HSE06 gives the neutral selenium vacancy (4-fold site) in Sn<sub>2</sub>Ge<sub>5</sub>Se<sub>3</sub>Te<sub>4</sub> in No. 1 (28-atom cell, μ<sub>i</sub> = μ<sub>i</sub>(pure element)) (remark: doubtful: it includes the strain energy of another functional's geometry) a formation energy of 1.9 eV.

AM05 gives the neutral gallium vacancy (next to 3 Ru and 6 Sc) in ScRuGa in No. 189 (27-atom cell, μ<sub>i</sub> = μ<sub>i</sub>(pure element)) (remark: doubtful: it includes the strain energy of another functional's geometry) a formation energy of 2.3 eV.

PET-MAD-S 1.6 (machine-learned potential) gives a neutral Se interstitial in CdZn5SeTe5 in Cm (36-atom cell, from the pure elements) a formation energy of 1.1 eV.

PET-OMAD-S (machine-learned potential) gives a neutral carbon-on-sulfur antisite defect (next to 6 Sc) in YSc<sub>3</sub>C<sub>2</sub>S<sub>2</sub> in No. 156 (32-atom cell, μ<sub>i</sub> = μ<sub>i</sub>(pure element)) a formation energy of 6.0 eV.